crystal	symmetry	method	calculated band gap [eV]
Te2 Th1	Pnma, No. 62	HSE06	0.52